Simulation summary

compound	space group	case	theory	remark	γ_surf [J m⁻²]
Ta2Ge	I4/mcm	(101) surface, 8.0 Å film	DFT (PBEsol)	-	2.34
cubic CuAlGe(110) slab	F-43m	4.1 Å thick film	r2SCAN meta-GGA	-	1.02
trigonal CoPbO6At(11-20) slab	P312	7.8 Å thick film	DFT (PBEsol)	doubtful: the cell isn't fully relaxed	0.64
monoclinic ZnSnAsSb(010) slab	Cc	12.9 Å thick film	DFT (PBEsol)	-	0.57